First-principles data

| formula | system | method | result |
|---|---|---|---|
| Mg-doped rocksalt ZnO with 8.33% of the cation sites substituted | stress-free, Zn44Mg4O48 SQS supercell, one configuration | r2SCAN+rVV10 | mean Bader charge of Zn 1.33 e; mean Bader charge of Mg 1.75 e; mean Bader charge of O -1.37 e |
| B1-phase ZnO with Na occupying 16.7% and Al occupying 16.7% of cation sites | stress-free, Zn32Na8Al8O48 SQS supercell, one configuration | r2SCAN+rVV10 | mean Bader charge of Zn 1.32 e; mean Bader charge of Al 2.58 e; mean Bader charge of Na 0.85 e; mean Bader charge of O -1.45 e |
| magnesium-doped wurtzite ZnO (25% of cation sites) with dopants only in alternate basal planes | σ = 0, Zn36Mg12O48 supercell | r2SCAN+rVV10 | mean Bader charge of Zn 1.28 e; mean Bader charge of Mg 1.73 e; mean Bader charge of O -1.39 e |
| beryllium-doped wurtzite ZnO (8.33% of cation sites) | (0001) film, -1% epitaxial strain, one Zn44Be4O48 SQS supercell | r2SCAN+rVV10 | mean Bader charge of Zn 1.29 e; mean Bader charge of Be 1.76 e; mean Bader charge of O -1.33 e |
| fcc-Ag0.75Zn0.25 random alloy | - | DFT-r2SCAN | mean Bader charge of Zn 0.26 e; mean Bader charge of Ag -0.09 e |
| wurtzite ZnO with Mg on 50% of the cation sites | (0001) film at -3% biaxial strain, one quasi-random Zn24Mg24O48 cell | r2SCAN+rVV10 | mean Bader charge of Zn 1.27 e; mean Bader charge of Mg 1.73 e; mean Bader charge of O -1.50 e |
| Ca-doped rocksalt ZnO with 50% of the cation sites substituted | stress-free, Zn24Ca24O48 SQS supercell, one configuration | r2SCAN+rVV10 | mean Bader charge of Zn 1.27 e; mean Bader charge of Ca 1.52 e; mean Bader charge of O -1.40 e |
| cadmium-doped wurtzite ZnO (33.3% of cation sites) | stress-free, Zn32Cd16O48 SQS supercell, one configuration | r2SCAN+rVV10 | mean Bader charge of Zn 1.29 e; mean Bader charge of Cd 1.21 e; mean Bader charge of O -1.26 e |
| random wurtzite Zn0.917Mg0.083O alloy | - | DFT-r2SCAN | mean Bader charge of Zn 1.29 e; mean Bader charge of Mg 1.74 e; mean Bader charge of O -1.33 e |
| wurtzite Zn0.67Mg0.33O with 6.25% uncompensated vacancies on the oxygen sublattice | stress-free, Zn32Mg16O45 SQS supercell, one configuration | r2SCAN+rVV10 | mean Bader charge of Zn 1.15 e; mean Bader charge of Mg 1.73 e; mean Bader charge of O -1.44 e |
| manganese-doped wurtzite ZnO (8.33% of cation sites) | stress-free, Zn44Mn4O48 SQS supercell, one configuration | r2SCAN+rVV10 | mean Bader charge of Zn 1.29 e; mean Bader charge of Mn 1.43 e; mean Bader charge of O -1.30 e |
| sodium- and gallium-codoped wurtzite ZnO, with 8.33% and 8.33% of cation sites occupied, respectively | stress-free, Zn40Na4Ga4O48 SQS supercell, one configuration | r2SCAN+rVV10 | mean Bader charge of Zn 1.29 e; mean Bader charge of Na 0.85 e; mean Bader charge of Ga 1.91 e; mean Bader charge of O -1.30 e |